Crystal, System, Theory, Remark, Result
NH₂NH adsorbed on the Mo(110) surface precovered with 7.1 × 10^14 F atoms/cm², lateral cell area: 1.12 nm², RPBE//rev-vdW-DF2, "the same calculation in rev-vdW-DF2 missed its lab check on clean surfaces; the layer rearranges into a higher form than its reference, and a lower one may exist", ΔEf [NH₃(g)/H₂(g) reference] 1.00 eV; ΔE_ads relative to the clean surface (positive = weaker adsorption) 0.44 eV
baddeleyite-type hafnium oxide, "Hᵢ–C(O) pair, charge state +3, 3-fold coordinated O site, C1 symmetry", PBEsol at r2SCAN's lattice, -, length of the defect's C-H bond 1.097 Å
the gas-phase reaction Sr(C5Me5)2 + H2O → Sr(C5Me5)(OH) + C5Me5H, -, ωB97M(2)//PBE0-D3(BJ), not checked against measurements, ΔrH(298 K) 42.4 kJ mol⁻¹
Ruddlesden-Popper-type Sr₂TiO₄, "(001) film clamped to the lattice of SrMoO3, space group Fmm2", r2SCAN+rVV10, not checked against measurements, avg. bond distance for Sr 2.673 Å; d_min of Sr bonds 2.448 Å; Sr-site ECoN 8.4; largest Sr displacement magnitude u_max from ideal positions 0.04 Å; avg. bond distance for Ti 1.972 Å; d_min of Ti bonds 1.949 Å